First-principles data

Tl₄C₂SeS₅ in C2, #5 | mBEEF (remark: doubtful: it includes the strain energy of another functional's geometry) | formation energy per atom: -0.11 eV/atom
Mo₂Nb₆Ta in C2/m, #12 | PET-OMat-S (machine-learned potential) | formation energy per atom: -0.06 eV/atom
Zn₅AuPdMg in C2/m, #12 | r²SCAN+SOC (remark: doubtful: it includes the strain energy of another functional's geometry) | formation energy per atom: -0.27 eV/atom
Ti₆C₅ in C2/m, #12 | PBEsol | formation energy per atom: -0.94 eV/atom
In₆Mg₂Sr in Immm, #71 | MACE-MPA-0 (machine-learned potential) | formation energy per atom: -0.15 eV/atom
Al₂GaP₂As in I-4m2, #119 | r²SCAN+rVV10 | formation energy per atom: -0.61 eV/atom
Sn₃InAg in C2/m, #12 | PET-MAD-S 1.6 (machine-learned potential) | formation energy per atom: 0.13 eV/atom
Co₈Ti₃LiSi₄ in Pm-3m, #221 | r2SCAN (remark: doubtful: it includes the strain energy of another functional's geometry) | formation energy per atom: -0.61 eV/atom
GaCd₇Mg in Fmm2, #42 | PBEsol | formation energy per atom: -0.01 eV/atom
Cu₂YLaS₂Te₂ in Pc, #7 | r2SCAN | formation energy per atom: -1.44 eV/atom
Al₂Zn₄Sc₃ in C2/m, #12 | PBEsol | formation energy per atom: -0.43 eV/atom
CoFeMn₂ in R3m, #160 | MACE-MPA-0 (machine-learned potential) | formation energy per atom: 0.04 eV/atom